A sheet of WMoO6 (Pmn21) (2L) was studied in rev-vdW-DF2, where its orientationally averaged effective hole mass (harmonic average) equals 1.211 mₑ.
Ba4HF3Cl4 (I-42m) was studied in PBE (remark: doubtful), where its orientationally averaged effective hole mass (harmonic average) equals 7.486 mₑ.
Al3In3Ga2P2As6 (Pm) was studied in r2SCAN, where its orientationally averaged effective hole mass (harmonic average) equals 0.204 mₑ.
Within r2SCAN+rVV10, a sheet of Mo2S3Se (P21/m) (1L nanosheet) (remark: doubtful) is found to have an orientationally averaged effective hole mass (harmonic average) of 3.144 mₑ.
Within PBE, Ga2Al3As2SbP2 (Cm) is found to have an orientationally averaged effective hole mass (harmonic average) of 0.335 mₑ, a highest zone-center phonon frequency of the computed cell of 413.2 cm^-1 and a ΔE_mix vs. Cm Ga2Al3As2Sb3 and Cm Ga2Al3As2P3 of 22.26 meV atom⁻¹.
Within LDA, In4TeSeS2 (Cm) (remark: doubtful: the gap is so narrow that the bands may be inverted) is found to have an orientationally averaged effective hole mass (harmonic average) of 0.116 mₑ.
Within RPBE, Tl3AsSe2S (Cm) is found to have an orientationally averaged effective hole mass (harmonic average) of 0.317 mₑ.
Bi4Sb4SeSTe10 (P1) was studied in GLLB-SC, where its orientationally averaged effective hole mass (harmonic average) equals 0.085 mₑ.
Within r2SCAN, Lu2VAsO8 (I-4m2) is found to have an orientationally averaged effective hole mass (harmonic average) of 5.653 mₑ, a shear modulus (VRH average) of 63.12 GPa, a Hill Young's modulus EH of 166.2 GPa, a highest zone-center phonon frequency of the computed cell of 919.0 cm^-1, a ΔE_mix vs. I41/amd LuAsO4 and I41/amd LuVO4 of 0.189 meV atom⁻¹ and a Poisson's ratio from the Hill-averaged bulk and shear moduli of 0.317.
CsRb6Na5O12 (Pmm2) was studied in r2SCAN, where its orientationally averaged effective hole mass (harmonic average) equals 4.445 mₑ.
Ge2TeSe (Pmc21) was studied in GLLB-SC, where its orientationally averaged effective hole mass (harmonic average) equals 0.309 mₑ.
Mo2S2SeTe (Pm) was studied in PBE+D3(BJ), where its orientationally averaged effective hole mass (harmonic average) equals 1.038 mₑ.
Within PBEsol+D3, Cs2KRbS6 (Cm) is found to have an orientationally averaged effective hole mass (harmonic average) of 2.257 mₑ and a ΔE_mix vs. Cmc21 CsRbS3 and Cmc21 CsKS3 of 1.062 meV atom⁻¹.
A sheet of HfPtS4 (P2/m) (3L) was studied in PBE+D3(BJ) (remark: doubtful: the cells may differ in a second way, such as a distortion that only some of them made, so their differences needn't come from the stated change), where its orientationally averaged effective hole mass (harmonic average) equals 0.765 mₑ.
Within PBE, KLiTaNbO6 (F-43m) (remark: doubtful) is found to have an orientationally averaged effective hole mass (harmonic average) of 1.540 mₑ.
SnSiO4 (C2) was studied in PBE, where its orientationally averaged effective hole mass (harmonic average) equals 2.092 mₑ.
A sheet of W2MoS3Se3 (Cm) (1L nanosheet) was studied in PBE+D3(BJ), where its orientationally averaged effective hole mass (harmonic average) equals 0.507 mₑ.
Sn3SiS8 (C2/m) was studied in LDA, where its orientationally averaged effective hole mass (harmonic average) equals 0.628 mₑ.
Within PBE+D3, Li2CdCl4 (Fd-3m) is found to have an orientationally averaged effective hole mass (harmonic average) of 1.464 mₑ, a shear modulus (VRH average) of 9.42 GPa, a Hill Young's modulus EH of 25.81 GPa, an elastic stiffness coefficient c11 of 37.45 GPa, an elastic stiffness coefficient c12 of 31.19 GPa and an elastic stiffness coefficient c44 of 18.86 GPa.
Within PBEsol, Hf3ZrO8 (P21) is found to have an orientationally averaged effective hole mass (harmonic average) of 3.663 mₑ and a ΔE_mix vs. Pbca HfO2 and Pbca ZrO2 of 0.683 meV atom⁻¹.
Cs2Mg2Br3I3 (P-6m2) was studied in BLYP+D3, where its orientationally averaged effective hole mass (harmonic average) equals 1.078 mₑ, its shear modulus (VRH average) equals 10.13 GPa, its Hill Young's modulus EH equals 25.85 GPa, its elastic stiffness coefficient c11 equals 34.66 GPa, its elastic stiffness coefficient c12 equals 12.58 GPa and its elastic stiffness coefficient c13 equals 8.29 GPa.
Within PBEsol, a sheet of Ge2SSe (Pmc21) (3L) is found to have an orientationally averaged effective hole mass (harmonic average) of 0.419 mₑ.
Within revPBE+D3(BJ), NaGaSiGeO6 (C2) (remark: doubtful) is found to have an orientationally averaged effective hole mass (harmonic average) of 3.777 mₑ.
Within PBE, AlGa5As6 (Cm) is found to have an orientationally averaged effective hole mass (harmonic average) of 0.067 mₑ, a shear modulus (VRH average) of 39.80 GPa, a Hill Young's modulus EH of 98.81 GPa, a Poisson's ratio from the Hill-averaged bulk and shear moduli of 0.241 and a HV (empirical estimate) of 6.009 GPa.
Within r2SCAN+rVV10+SOC, a sheet of SnGeF4 (P21) (1L nanosheet) is found to have an orientationally averaged effective hole mass (harmonic average) of 2.349 mₑ.
HfZrSn4S8Se4 (Cm) was studied in r2SCAN+D3(BJ), where its orientationally averaged effective hole mass (harmonic average) equals 0.355 mₑ and its ΔE_mix vs. P3m1 HfSn2S4Se2 and P3m1 ZrSn2S4Se2 equals 0.027 meV atom⁻¹.
Within LDA (VWN), PbGe3STe3 (Pm) is found to have an orientationally averaged effective hole mass (harmonic average) of 0.847 mₑ.
Within TASK, Mg4Se3Te (Cm) (remark: doubtful) is found to have an orientationally averaged effective hole mass (harmonic average) of 0.741 mₑ.
Within LDA, Mg2SiSe6S (R3) (remark: doubtful) is found to have an orientationally averaged effective hole mass (harmonic average) of 0.922 mₑ.
Within PBE, BaS2 (C2/c) is found to have an orientationally averaged effective hole mass (harmonic average) of 1.423 mₑ.
Within WC, SnGe2STe2 (Cm) (remark: doubtful) is found to have an orientationally averaged effective hole mass (harmonic average) of 0.164 mₑ.
Within PBE, CaHfO2F2 (R3m) (remark: doubtful) is found to have an orientationally averaged effective hole mass (harmonic average) of 2.603 mₑ.